Calculated properties

Within PBEsol+D3(BJ), RbHI2 in I4/mcm is found to have a volume of 33.9 Å³/atom.
intermetallic LaAg2Al2 in I4/mmm (at a pressure of 6 GPa) was studied in PBEsol+SOC, where its volume equals 19.6 Å³/atom.
Within DFT-r2SCAN, TlInPBi in Cc is found to have a volume of 32.6 Å³/atom.
CoPd5 in P-62m was studied in EAM (force field), where its volume equals 14.3 Å³/atom.
intermetallic LaYSn2 in P4/mmm was studied in HISS, where its volume equals 28.7 Å³/atom.
Within DFT-r2SCAN, Ag2ZnPbTe4 (silver zinc lead telluride) in I-42m (at a pressure of 3 GPa) is found to have a volume of 31.0 Å³/atom.
Zn2Sn2P3Sb in C2 was studied in DFT-HSE06, where its volume equals 24.8 Å³/atom.
HfTi5W2Zn4 in I4/mmm was studied in r2SCAN+D3(BJ), where its volume equals 15.7 Å³/atom.
Within DFT-r2SCAN, Ca6SnO8 in Fm-3m is found to have a volume of 14.4 Å³/atom.
BiAlO3 (bismuth aluminum oxide) in P4mm (at a pressure of 20 GPa) was studied in r2SCAN+SOC, where its volume equals 9.9 Å³/atom.
Cu2AlBS4 in I-4 (+1.6% biaxial strain parallel to (001)) was studied in DFT-r2SCAN, where its volume equals 16.4 Å³/atom.
Within r2SCAN-L, intermetallic Sc2ZnAl3 in R-3m (-0.75% biaxial strain parallel to (0001)) is found to have a volume of 17.1 Å³/atom.
Within PET-OMat-S (machine-learned potential), CaPtMnSi2 (calcium platinum manganese silicide) in I-4m2 is found to have a volume of 16.5 Å³/atom.
Ga4PSb3 in Amm2 was studied in DFT-r2SCAN, where its volume equals 26.6 Å³/atom.
Mg5Se2Te3 in I-4m2 (+0.8% uniaxial strain along [001]) was studied in DFT-PBEsol, where its volume equals 30.3 Å³/atom.
Within DFT-PBEsol, Zr2TiN3 (zirconium titanium nitride) in Immm is found to have a volume of 11.0 Å³/atom.